Calculated properties

## gallium nitride, Zn-Li pair (Zn(Ga)–Li(i)), charge 0, atom: Li with 5 N at 1.93 to 2.50 Å, 1 Zn at 2.24 Å and 5 Ga at 2.32 to 2.50 Å, part of the defect
HSE06 ΔSCF on r2SCAN geometries results
remark: such values missed their lab check, which had only other elements
Li 1s core-level binding energy shift relative to substitutional Li on the Ga site in charge state -2: 3.47 eV